Calculated properties

- tetragonal carbon bisulfide (CS2) (space group #136), at 0.5 gigapascals: HSE06+D3 calculated band gap 3.84 eV
- tetragonal BaCu2Se4 (space group #88): HSE06 hybrid DFT calculated band gap 0.00 eV
- D022 tantalum trialuminide: HSE06 hybrid DFT density of states within about 0.2 eV of the Fermi level 0.101 states/eV per atom
- Rh8CuNi (space group P4/mmm), at 8 GPa: SevenNet-0 (machine-learned potential) volume 13.4 Å³/atom